Simulation summary

At the HISS level, Y replacing La in La₂HfO₅ [#63] (1/8 substitution) shows a calculated largest spacing between adjacent energy levels near the Fermi level of 5.821 eV and a calculated electronic gap between occupied and empty levels of 5.821 eV.
At the rVV10 level, BiTeSe4 [P2/m] shows a bulk modulus of 37 GPa.
At the PET-OMAD-S (machine-learned potential) level, the (010) surface of Pd5Se4 [P21/c] (9.2 Å film) shows a γ_surf of 0.9 J/m^2.
According to DFT (PBEsol), a neutral missing N atom in Al₄CN₂O [#121] (40 atoms per supercell) (remark: doubtful) has a total spin magnetic moment of the cell of 0.259 μ_B and a largest local magnetic moment (spin contribution) of 0.005 μ_B.
At the r2SCAN+rVV10 level, the (1 1 0) NiAlGe surface [#216] (t_film = 9.9 Å) shows an E_vac − E_F of 4.8 eV.
According to mBEEF, Ge replacing Cd in stannite-type Cu₂CdSnS₄ (1/4 substitution) has a substitution energy E_sub of 1.8 eV.
At the DFT (PBEsol) level, a neutral Ag-on-Au antisite (8-fold site) in Sr3Au9Ag2 [C2/m] (28-atom cell) shows a mean outward relaxation of the nearest neighbours around the defect of -0.011 Å and a maximum atomic displacement in the host lattice of 0.025 Å.
At the LAK level, MgHg₂S₃ [#36] (remark: doubtful: it includes the strain energy of another functional's geometry) shows an E_form of -0.6 eV/atom.
At the rSCAN level, ScAg3AsPO8 [Cm] shows a calculated energy band gap of 1.8 eV.
According to PBEsol+DMFT, Cu₃AgO₄ [#47] has a calculated energy band gap of 0.0 eV.
According to PBEsol+DMFT, Ni3In [P63/mmc] has a maximum dynamically screened moment of a d shell in the paramagnetic state of 0.178 μ_B and a largest equal-time local magnetic moment of any d shell of 1.003 μ_B.
At the rVV10 level, N replacing S (site 2 of 7) in Hf₂Nb₂S₇Te [#8] (1/14 substitution) shows an electronic DOS in a window of about ±0.4 eV centered on the Fermi energy of 0.429 states/eV per atom.
According to HISS, the (1 0 0) ordered CdS₀.₄Te₀.₆ surface [#44] (t_film = 6.6 Å) has an electron affinity of 3.5 eV.
According to DFT-LDA, the (1 1 0) Ge₃Se₄ surface [#12] (t_film = 7.1 Å) has an electronic DOS in a window of about ±0.2 eV centered on the Fermi energy of 0.344 states/eV per atom.
According to WC, the (100) surface of TiFePt2 [I4/mmm] (7.7 Å film) (remark: doubtful) has an electronic DOS in a window of about ±0.2 eV centered on the Fermi energy of 0.948 states/eV per atom, a near-E_F spin polarization of -54.84 % and a largest local magnetic moment (spin contribution) of 3.111 μ_B.
At the rVV10 level, Sb substituting for Te in ZrOTe [P4/nmm] (1 in 8) shows a substitution energy E_sub of 1.3 eV.